bodieite (Bi2(SO4)(TeO3)2), (310) face, top layer Bi, then BiO, from the bulk band edges by HSE06 → E_vac − E_VBM 7.0 eV
RbVF4·2H2O (No. 15), (10-1) face, top layer H, then FHO, from the bulk band edges by r2SCAN+U → E_vac − E_VBM 4.6 eV